First-principles data

Sc₃SiSe₂ (#12) / r²SCAN / phonon-limited resistivity at 300 K: 19.7 μΩ cm